a collision-limit estimate on r²SCAN-D4//PBE0-D3(BJ) predicts that the gas-phase reaction AlCl3(py) → AlCl3 + pyridine (py: pyridine) (remark: not checked against measurements) has an upper bound on log10(k∞/s⁻¹) at 200 °C of -0.9, an upper bound on log10(k∞/s⁻¹) at 300 °C of 2.5 and an upper bound on log10(k∞/s⁻¹) at 400 °C of 4.8.